Computed values

Within transition-state theory on optB88-vdW//r²SCAN+rVV10, tricarbonyl(1,3-cyclohexadiene)ruthenium adsorbed on amorphous Al2O3 with 7.2 OH per 100 Å² of surface (1.11 nm² surface unit cell, gas-phase pressure of 10 Pa) (remark: not checked against measurements; one patch of a glass that a learned potential made; the slab has a lower form) is found to have a log10(θ) at adsorption-desorption equilibrium for the intact molecule, 250 °C, reactions ignored of -4.8. Within transition-state theory on r²SCAN+rVV10, bis(cyclopentadienyl)cobalt adsorbed on a full inhibitor layer of aniline (bound by aniline → C6H6N* + ½ H2; 5.4 per nm²), less one molecule per cell, on bare copper(111) (1.48 nm² surface unit cell, gas-phase pressure of 10 Pa) (remark: not checked against measurements; with estimated vibrations) is found to have a log10(θ) at adsorption-desorption equilibrium for the intact molecule, 250 °C, reactions ignored of -6.1.